We ran PBEsol on In6NP4As (P3m1, No. 156) and found that its calculated band-gap energy is 0.00 eV.
When Cr2C (Fddd) is calculated with MGGAC, the N(E) within ~0.4 eV of EF is 0.739 states/eV per atom.
We ran PBEsol on PbGeSi (P-3m1, No. 164) and found that its N(E) within ~0.2 eV of EF is 0.454 states/eV per atom.
We ran HSE03 on CdN3 (P21/c, No. 14) and found that its calculated smallest valence-to-conduction band gap at the same k-point is 2.195 eV.